Formula; Space group; Functional; Remark; Energy per atom referenced to the Fmm2 atomic arrangement [meV per atom]
monoclinic Ag2CdSiSe2Te2; #6; PBEsol; -; -1.358
monoclinic Ag3ZrSe4; #7; vdW-DF3-opt1; doubtful: it includes the strain energy of another functional's geometry; 3.438
monoclinic AgHg2InSe2S2; #7; r²SCAN; -; -1.743
Li2HgSiS2Se2; Ama2; HSE06; -; 12.82
orthorhombic Na4C4P3N; #38; LDA; doubtful: it includes the strain energy of another functional's geometry; -4.388
monoclinic Li2HgSnS2Te2; #5; PET-OMAD-S+D3(BJ) (machine-learned potential); -; -6.542
Li2CdGeSe2Te2; Ama2; LDA; doubtful: it includes the strain energy of another functional's geometry; 97.08
monoclinic In2Ga2Te3S; #8; r²SCAN; doubtful: the cells may differ in a second way, such as a distortion that only some of them made, so their differences needn't come from the stated change; -0.220
monoclinic Zr2Ti2Si3GeTe4; #5; HSEsol; doubtful: it includes the strain energy of another functional's geometry; -2.537
monoclinic Cs2RbTaS2Se2; #3; HSE06; -; -2.459
orthorhombic Ag2HgSnS2Se2; #38; r²SCAN; -; 0.809